Relaxed structures from a DFT study of the reaction Sn* + GeCl4(g) → [1 Ge in Sn's place]* + SnCl4(g) at a top Sn atom (originally bonded to 5 O) on bare rutile SnO2(110)

They can include metastable forms and reference structures, such as a clean host or a free molecule. Learned potentials proposed many of the starting structures, and made any amorphous part.

A slab (GeO96Sn47), relaxed in r2SCAN+rVV10 with the first 72 atoms held:
144
Lattice="11.7086 0 0 4.0184 10.9974 0 0 0 32.5" pbc="T T F"
O 7.163 0.916 6
O 9.784 2.749 6
O 12.405 4.582 6
O 3.318 6.415 6
O 5.939 8.248 6
O 8.56 10.081 6
Sn 5.852 0 7.164
Sn 8.473 1.833 7.164
Sn 11.095 3.666 7.164
Sn 13.716 5.498 7.164
Sn 4.628 7.331 7.164
Sn 7.25 9.164 7.164
O 9.682 0.104 7.285
O 4.644 1.728 7.286
O 12.303 1.937 7.285
O 7.265 3.561 7.286
O 3.216 3.77 7.285
O 9.886 5.394 7.286
O 5.837 5.603 7.285
O 12.507 7.226 7.286
O 8.458 7.436 7.285
O 3.42 9.059 7.286
O 11.079 9.269 7.285
O 6.041 10.892 7.286
Sn 11.706 0 7.57
Sn 2.619 1.833 7.57
Sn 5.24 3.666 7.57
Sn 7.861 5.498 7.57
Sn 10.482 7.331 7.57
Sn 13.104 9.164 7.57
O 7.163 0.916 8.616
O 9.784 2.749 8.616
O 12.405 4.582 8.616
O 3.318 6.415 8.616
O 5.939 8.248 8.616
O 8.56 10.08 8.616
O 11.706 0 9.556
O 2.619 1.833 9.556
O 5.24 3.666 9.556
O 7.861 5.499 9.556
O 10.482 7.332 9.556
O 13.103 9.165 9.556
Sn 7.163 0.916 10.634
Sn 9.784 2.749 10.634
Sn 12.405 4.582 10.634
Sn 3.317 6.415 10.634
Sn 5.939 8.248 10.634
Sn 8.56 10.081 10.634
O 9.226 0.756 10.745
O 5.099 1.077 10.744
O 11.847 2.589 10.745
O 7.72 2.91 10.744
O 2.76 4.421 10.745
O 10.341 4.743 10.744
O 5.381 6.254 10.745
O 12.962 6.576 10.744
O 8.002 8.087 10.745
O 3.875 8.409 10.744
O 10.623 9.92 10.745
O 6.496 10.242 10.744
Sn 1.308 0.916 10.898
Sn 3.929 2.749 10.898
Sn 6.551 4.582 10.898
Sn 9.172 6.415 10.898
Sn 11.793 8.248 10.898
Sn 14.414 10.081 10.898
O 11.706 0 12.166
O 2.619 1.833 12.166
O 5.24 3.666 12.166
O 7.861 5.498 12.166
O 10.482 7.331 12.166
O 13.104 9.164 12.166
O 7.163 0.917 12.718
O 9.786 2.752 12.721
O 12.405 4.582 12.738
O 3.314 6.413 12.721
O 5.938 8.248 12.718
O 8.56 10.081 12.72
Sn 5.853 0 13.99
Sn 8.474 1.834 13.987
Sn 11.093 3.665 14
Sn 13.716 5.5 14
Sn 4.627 7.331 13.987
Sn 7.249 9.164 13.99
O 9.644 0.162 14.139
O 4.686 1.674 14.128
O 12.268 1.997 14.144
O 7.305 3.506 14.14
O 3.171 3.824 14.144
O 9.93 5.341 14.145
O 5.796 5.658 14.139
O 12.542 7.167 14.145
O 8.415 7.491 14.128
O 3.457 9.003 14.14
O 11.042 9.328 14.128
O 6.077 10.834 14.128
Sn 11.707 0 14.246
Sn 2.623 1.827 14.244
Sn 5.239 3.666 14.246
Sn 7.862 5.499 14.246
Sn 10.478 7.338 14.244
Sn 13.103 9.164 14.246
O 7.168 0.92 15.327
O 9.789 2.753 15.332
O 3.313 6.412 15.332
O 5.933 8.244 15.327
O 8.56 10.081 15.333
O 12.405 4.583 15.38
O 11.709 0.007 16.262
O 2.653 1.784 16.253
O 5.232 3.665 16.262
O 7.868 5.5 16.262
O 10.448 7.381 16.253
O 13.1 9.158 16.262
Ge 12.405 4.583 17.175
Sn 7.184 0.932 17.312
Sn 9.85 2.796 17.314
Sn 3.251 6.369 17.314
Sn 5.917 8.233 17.312
Sn 8.56 10.081 17.323
O 11.916 2.772 17.512
O 2.565 4.42 17.512
O 10.536 4.745 17.511
O 12.893 6.393 17.512
O 9.22 0.84 17.591
O 5.153 1.033 17.595
O 7.796 2.876 17.591
O 5.305 6.289 17.591
O 7.948 8.132 17.595
O 3.881 8.325 17.59
O 10.6 9.987 17.595
O 6.519 10.175 17.595
Sn 1.317 0.938 17.7
Sn 3.907 2.749 17.7
Sn 6.551 4.582 17.707
Sn 9.195 6.416 17.7
Sn 11.785 8.227 17.7
Sn 14.414 10.081 17.707
O 11.68 0.063 18.861
O 2.653 1.785 18.882
O 5.19 3.713 18.861
O 7.911 5.452 18.861
O 10.449 7.38 18.882
O 13.13 9.102 18.861
